few-layer MoSe<sub>2</sub> (5 layers, stacked AbA CaC AbA CaC AbA), stacking written from the bottom layer up, anion sites capitalized by optB86b-vdW (remark: not checked against measurements) -> average electrostatic potential at the atoms of layer 2 relative to those of layer 1 (layers numbered from the bottom) 58.0 mV, average electrostatic potential at the atoms of layer 3 relative to those of layer 2 (layers numbered from the bottom) -47.5 mV, average electrostatic potential at the atoms of layer 4 relative to those of layer 3 (layers numbered from the bottom) 47.5 mV, average electrostatic potential at the atoms of layer 5 relative to those of layer 4 (layers numbered from the bottom) -58.0 mV
5-layer stack of WSe2 in AbA BcB AbA BaB CbC stacking, stacking written from the bottom layer up, anion sites capitalized by DFT (LDA) (remark: not checked against measurements) -> average electrostatic potential at the atoms of layer 2 relative to those of layer 1 (layers numbered from the bottom) -49.5 mV, average electrostatic potential at the atoms of layer 3 relative to those of layer 2 (layers numbered from the bottom) 61.5 mV, average electrostatic potential at the atoms of layer 4 relative to those of layer 3 (layers numbered from the bottom) 2.5 mV, average electrostatic potential at the atoms of layer 5 relative to those of layer 4 (layers numbered from the bottom) 50.9 mV